DFT results

Task: estimate the r2SCAN result for NaAu2Sb [Fm-3m].
Answer: volume per atom 20.3 Å³/atom

Task: estimate the r2SCAN+D4 result for GeH3Cl [Cmc21, No. 36].
Answer: volume per atom 16.1 Å³/atom